Computed values

Within r2SCAN, the (20$\bar{2}$1) hexagonal NiRh$_3$ surface (P6$_3$/mmc, no. 194) is found to have an E$_{vac}$ − E$_F$ of 4.93 eV. Within r2SCAN, the (001) tetragonal Fe$_2$Pt surface (I4$_1$/amd, no. 141) is found to have an E$_{vac}$ − E$_F$ of 4.61 eV. the (100) spinel CuTi$_2$S$_4$ surface was studied in r2SCAN, where its E$_{vac}$ − E$_F$ equals 5.01 eV. Within r2SCAN, the (211) tetragonal SrPd$_2$Au$_4$ surface (I4/mmm, no. 139) is found to have an E$_{vac}$ − E$_F$ of 4.26 eV. The (211) surface of LiSm2GaO (P4/mmm) was studied in r2SCAN+rVV10, where its E$_{vac}$ − E$_F$ equals 2.87 eV. Within r2SCAN, a (001)-oriented NaMgAl3 surface (I-4m2) is found to have an E$_{vac}$ − E$_F$ of 3.01 eV. Within r2SCAN, the (001) orthorhombic Hf$_3$Sn surface (Cmcm, no. 63) is found to have an E$_{vac}$ − E$_F$ of 4.22 eV. The (0001) surface of Sc4ZnAl3 (R-3m) was studied in r2SCAN, where its E$_{vac}$ − E$_F$ equals 3.65 eV.